- Ba3Cu2Mg2P4 (space group P-3m1, trigonal): r2SCAN C11 112 GPa, C12 34.3 GPa, C13 31.9 GPa, C33 111 GPa, C44 41.8 GPa, C14 3.5 GPa
- NbPt4Rh (space group Cmmm, orthorhombic): r2SCAN C11 369 GPa, C12 214 GPa, C13 202 GPa, C22 368 GPa, C23 210 GPa, C33 369 GPa
- O3SnSr (space group R-3, rhombohedral): r2SCAN C15 16.4 GPa
- Bi2F12Zn (space group P-1, triclinic): r2SCAN+rVV10 C11 49.5 GPa, C12 16.2 GPa, C13 14.4 GPa, C22 66.9 GPa, C23 20.8 GPa, C33 44.1 GPa
- Ca6In5Bi (space group Cmmm): r2SCAN C44 26.7 GPa, C55 34.2 GPa, C66 14.3 GPa
- BaSr3Cu2 (space group C2/m): r2SCAN+rVV10 C44 11.2 GPa, C55 8.5 GPa, C66 10.2 GPa, C15 4.3 GPa, C25 -0.6 GPa, C35 2.0 GPa
- ordered Hf0.5Zr4.5Zn (space group P4/mmm, tetragonal): r2SCAN C11 134 GPa, C12 80.3 GPa, C13 73.2 GPa, C33 140 GPa, C44 53.6 GPa, C66 64.7 GPa
- AlBa2S4 (space group P21/m, monoclinic): r2SCAN+rVV10 C46 -2.5 GPa